compound	space group	method	volume [Å³ per atom]
SmCr2Si2	P4/mmm	DFT (r2SCAN)	17.6
orthorhombic GaBi	Pnnm	r2SCAN+rVV10	30.5